First-principles data

Crystal; Space group; Theory; Remark; Relative energy taking the Pm atomic ordering with 67% unlike-species pairs as zero [meV per atom]
ordered Sn0.5Ge0.5Se0.25S0.5Te0.25; P1; WC; doubtful: it includes the strain energy of another functional's geometry; -0.327